First-principles data

[r²SCAN+rVV10 shifted to the HSE06 gap] monoclinic NaHBrCl (#8): refractive index at 589 nm (nearly perpendicular to the bc plane) = 1.59, refractive index at 589 nm (along b) = 1.59, refractive index at 589 nm (at 3° from c) = 1.90
[r²SCAN+U shifted to the HSE06 gap] monoclinic Na₄NiRuO₆ (#5): refractive index at 589 nm (at 7° from c) = 2.36, refractive index at 589 nm (along b) = 3.15, refractive index at 589 nm (nearly perpendicular to the bc plane) = 4.15
[r²SCAN shifted to the HSE06 gap] CaPbBi2O6 (R3): refractive index at 589 nm (across c) = 2.41, refractive index at 589 nm (along c) = 2.32
[r²SCAN shifted to the HSE06 gap] rhombohedral CaBiO₃ (#146): refractive index at 589 nm (across c) = 2.30, refractive index at 589 nm (along c) = 2.15